Crystal	Functional	Remark	Electron-phonon coupling constant λ	Transport electron-phonon coupling constant λ_tr (along a)	Transport electron-phonon coupling constant λ_tr (along c)	Logarithmic average phonon energy ω_log [meV]	measured
hcp osmium	PBEsol	not checked against measurements	0.411	0.474	0.438	20.1	electron–phonon coupling constant = 0.39 (by McMillan's formula)